Simulation summary

reaction cod* → cyclo[CCH2CH2CHCHCH2CH2CH]* + H* on Rh(211), cod: 1,5-cyclooctadiene | RPBE//rev-vdW-DF2 | E_a from the adsorbed reactant: 0.67 eV | E_a,app (from the gas-phase reactant): -0.28 eV
the reaction cyclo[C(C(C)(CH))CHCHCCHCH]* → CHCHC(C(C)(CH))CHCHC* on Ru(10-11) | optB88-vdW//rev-vdW-DF2 (remark: the same calculation in rev-vdW-DF2 missed its lab check) | E_a from the adsorbed reactant: 1.07 eV
the reaction SiCl3CH3* → CH3* + SiCl3* on Si-terminated NiSi2(111) | r2SCAN+rVV10//rev-vdW-DF2 (remark: the same calculation in rev-vdW-DF2 missed its lab check) | E_a from the adsorbed reactant: 1.88 eV | E_a,app (from the gas-phase reactant): 1.46 eV
the reaction CH3NC(CH2)NCH3* → CH3NCCH2* + CH3N* on Si-terminated IrSi(011) (axes b < a < c) | optB88-vdW//rev-vdW-DF2 (remark: the same calculation in rev-vdW-DF2 missed its lab check) | E_a from the adsorbed reactant: 1.19 eV
the reaction Ti(N(CH3)2)3(NH2)(Cp)* → Ti(N(CH3)2)3(Cp)* + NH2* on N/Ti-terminated TiN(100) | RPBE//rev-vdW-DF2 (remark: the top lies below the separated reactants or products) | E_a from the adsorbed reactant: -0.64 eV
SiBrI3(ads) → SiBrI2(ads) + I(ads) on Si-terminated tetragonal WSi2(112) | rev-vdW-DF2 (remark: this method missed its lab check; an adsorbate has partly split) | E_a from the adsorbed reactant: 0.04 eV
O2(ads) → 2 O(ads) on mixed-terminated (Ni/Si) NiSi(111) | r2SCAN+rVV10//rev-vdW-DF2 (remark: the same calculation in rev-vdW-DF2 missed its lab check; it probably has a faster way to split) | E_a from the adsorbed reactant: 0.02 eV | E_a,app (from the gas-phase reactant): -3.15 eV
the reaction HCN* → CH* + N* on Si-terminated MnP-type RhSi(011) (axes b < a < c) | rev-vdW-DF2 (remark: this method missed its lab check) | E_a from the adsorbed reactant: 2.28 eV | E_a,app (from the gas-phase reactant): 1.23 eV
HCOO(a) → HCO(a) + O(a) on the Mo(110) facet | RPBE//rev-vdW-DF2 | E_a from the adsorbed reactant: 0.19 eV
dissociation of adsorbed CHNH into adsorbed CH and NH on the Al-terminated Al3Ta(110) surface | r2SCAN+rVV10//rev-vdW-DF2 (remark: the same calculation in rev-vdW-DF2 missed its lab check) | E_a from the adsorbed reactant: 0.84 eV
dissociation step *CCHCC → *CHC + *C2 on the (0001) facet of Co | RPBE//rev-vdW-DF2 | E_a from the adsorbed reactant: 1.25 eV
F loss from SiF4* to give SiF3* and F* on the Si-terminated (112) facet of tetragonal-phase MoSi2 already covered by 14.5 F adatoms per nm², surface cell area 1.24 nm² | RPBE//rev-vdW-DF2 (remark: the surface itself rearranges; the layer rearranges into a lower form than its reference; the layer has a lower arrangement that the search missed; counts from the reactant's rearranged layer; the top may be too high, as its layer is in a higher form than the reactant's; may include a further rebuilding of the surface; only an estimate, as no saddle converged) | E_a from the adsorbed reactant: 4.21 eV
reaction AlH(EtCp)* → Al(EtCp)* + H* on Al/Ir-terminated IrAl(110) | r2SCAN+rVV10//rev-vdW-DF2 (remark: the same calculation in rev-vdW-DF2 missed its lab check; DFT didn't follow the whole path) | E_a from the adsorbed reactant: 0.69 eV
SiH3Cl* dissociation to SiH3* + Cl* on the CoSi(100) surface exposing both Co and Si | optB88-vdW//rev-vdW-DF2 (remark: the same calculation in rev-vdW-DF2 missed its lab check; it probably has a faster way to split) | E_a from the adsorbed reactant: 0.38 eV | E_a,app (from the gas-phase reactant): -1.11 eV
the reaction CH2OH* → CHOH* + H* on Si-terminated Mo3Si(110) | r2SCAN+rVV10//rev-vdW-DF2 (remark: the same calculation in rev-vdW-DF2 missed its lab check) | E_a from the adsorbed reactant: 1.07 eV
the reaction CCCCC* → CCC* + C2* on Si-terminated C54-TiSi2(111) | rev-vdW-DF2 (remark: this method missed its lab check; the surface itself rearranges; a much lower path may exist) | E_a from the adsorbed reactant: 1.38 eV
SiHI_ads → SiH_ads + I_ads step on the Ru/Si-terminated surface of CsCl-type RuSi(110) | rev-vdW-DF2 (remark: this method missed its lab check; the saddle is mainly another motion than the bond's breaking) | E_a from the adsorbed reactant: 0.04 eV
the reaction MoOBr2* → MoBr2* + O* on Si-terminated Mo5Si3(110) | rev-vdW-DF2 (remark: this method missed its lab check; the saddle has no imaginary mode on a rigid slab; the barrier may be too low, as DFT didn't follow the whole path) | E_a from the adsorbed reactant: 0.19 eV
reaction Al(C2H5)(EtCp)* → Al(C2H5)* + (EtCp)* on Al/Ni-terminated NiAl(110) | rev-vdW-DF2 (remark: this method missed its lab check) | E_a from the adsorbed reactant: 0.33 eV
reaction Ir(acac)(CO)2* → Ir(CH3C(O)CC(CH3)O)(CO)2* + H* on Ir(111) precovered with 6.2 CH3 per nm², 1.61 nm² cell, acac: acetylacetonate | rev-vdW-DF2 (remark: this method missed its lab check on clean surfaces' barriers; the barrier may be too high, as the path starts above the reactants' lowest state) | E_a from the adsorbed reactant: 1.86 eV | E_a,app (from the gas-phase reactant): 0.16 eV | change in apparent activation energy relative to the clean surface, both measured from the gas phase: 2.12 eV
CH3I* -> CH3* + I* on γ-TiAl(110) with Al termination | optB88-vdW//rev-vdW-DF2 (remark: the same calculation in rev-vdW-DF2 missed its lab check) | E_a from the adsorbed reactant: 0.59 eV | E_a,app (from the gas-phase reactant): 0.12 eV
bond cleavage in HCO* yielding CH* and O* on the Mo/N-terminated (001) facet of β-phase Mo2N | RPBE//rev-vdW-DF2 | E_a from the adsorbed reactant: 1.04 eV
SiF2(a) → SiF(a) + F(a) on the W(110) facet | rev-vdW-DF2 (remark: this method missed its lab check) | E_a from the adsorbed reactant: 0.18 eV | E_a,app (from the gas-phase reactant): -2.31 eV
CH3CH(CH3)CH3* dissociation to CH3C(CH3)CH3* + H* over ε-TaN(10-11) with N termination | optB88-vdW//rev-vdW-DF2 (remark: the same calculation in rev-vdW-DF2 missed its lab check) | E_a from the adsorbed reactant: 0.57 eV | E_a,app (from the gas-phase reactant): -0.20 eV
reaction Al(Me-amd)(C2H5)* → Al(C2H5)* + Me-amd* on Al-terminated θ-CuAl2(001), Me-amd: N,N'-dimethylacetamidinate | r2SCAN+rVV10//rev-vdW-DF2 (remark: the same calculation in rev-vdW-DF2 missed its lab check; the saddle has no imaginary mode on a rigid slab; DFT didn't follow the whole path) | E_a from the adsorbed reactant: 0.85 eV
Al-terminated Al3Ti(110) surface reaction Cp → cyclo[CCHCHCHCH] + H (all species adsorbed) | RPBE//rev-vdW-DF2 | E_a from the adsorbed reactant: 1.22 eV
SiH(CH3)3(a) → Si(CH3)3(a) + H(a) on the Cu(111) facet | RPBE//rev-vdW-DF2 (remark: the reactant is unbound in this method, so this means little) | E_a from the adsorbed reactant: 0.52 eV
the reaction PtCl2(CO)2* → PtCl2(CO)* + CO* on Si-terminated PtSi(011) (axes b < a < c) | optB88-vdW//rev-vdW-DF2 (remark: the same calculation in rev-vdW-DF2 missed its lab check; a pose with a barely broken bond is lower; it probably has a faster way to split; only an estimate, as no saddle converged) | E_a from the adsorbed reactant: 0.09 eV
splitting of chemisorbed C2H2 into adsorbed CHC and a hydrogen adatom on Si-terminated TaSi2(10-12) | RPBE//rev-vdW-DF2 | E_a from the adsorbed reactant: 1.03 eV | E_a,app (from the gas-phase reactant): -0.95 eV
surface reaction cyclo[CH2CH2CHCHCH](ads) → CpH(ads) + H(ads) on NbSi2(10-12) with Si termination | r2SCAN+rVV10//rev-vdW-DF2 (remark: the same calculation in rev-vdW-DF2 missed its lab check; the surface itself rearranges; the barrier may be far too high, as the path may not begin at the reactant's lowest pose) | E_a from the adsorbed reactant: 1.40 eV
reaction Ru(chd)* → Ru* + chd* on Al-terminated RuAl(100), chd: 1,3-cyclohexadiene | optB88-vdW//rev-vdW-DF2 (remark: the same calculation in rev-vdW-DF2 missed its lab check; only an estimate, as no saddle converged) | E_a from the adsorbed reactant: 1.58 eV